Computed values

Al4O8Sn (C2/m) by DFT-r2SCAN → shear modulus of elasticity 95 GPa, elastic modulus (E) 243 GPa